Calculated properties

DFT-r2SCAN run on MoCr2C2 in Cmcm finished: volume = 10.3 Å³/atom
PBEsol+DMFT at 600 K, paramagnetic run on lanthanum magnesium cobalt oxide (La2MgCoO6) in R-3, double counting: following, kelvin: 600 finished: largest PM-state long-lived site magnetic moment along one axis calculated with DMFT = 1.0 Bohr magnetons, maximum DMFT instantaneous local moment √⟨m_z²⟩ = 1.54 Bohr magnetons
DFT-HSE06 run on InPa(BO3)2 in R-3 finished: calculated VBM–CBM gap = 3.59 eV
DFT-HSE06 run on cesium samarium oxide (Cs2Sm4O7) in R32 (remark: 4f levels left out) finished: calculated minimum direct energy gap = 3.68 eV
DFT-r2SCAN run on nickel ruthenium antimonide (NiRuSb6) in C2/m finished: net spin moment = 0.00 μB/atom
DFT-r2SCAN run on CuBeGeO4 in Pccm finished: ΔE_f = -1.75 eV/atom
DFT-r2SCAN run on rubidium iron nickel arsenide (RbFe3Ni2As2) in R-3m finished: ΔE_f = -0.29 eV/atom
DFT-r2SCAN run on europium ytterbium silver antimonide (EuYbAg2Sb2) in P3m1 finished: largest site-resolved magnetic moment = 6.90 Bohr magnetons, magnetization = 0.53 T, abs(P(E_F)) = 58 %, energy gain of the FM state over the most stable alternative spin configuration = 1 meV per magnetic atom